{"compound": "melt-quenched amorphous InGaZnO₄ (quench rate 3 K/ps)", "system": "O atom (bonded to 1 In, 1 Ga and 1 Zn; 3.72 Å from the defect) at an O vacancy holding two H (charge +2; as one H on metal and a hydroxyl; the missing O was bonded to 1 In, 1 Ga and 2 Zn; nearest metals Ga at 1.9 Å, Zn at 2.1 Å, Zn at 2.5 Å, In at 2.6 Å and Ga at 3.5 Å)", "method": "DFT (r2SCAN)", "remark": "such values missed their lab check; a learned potential made the glass; includes a lasting rearrangement of the glass", "¹⁷O QCC (C_Q) [MHz]": 4.34, "electric-field-gradient (EFG) asymmetry η": 0.58}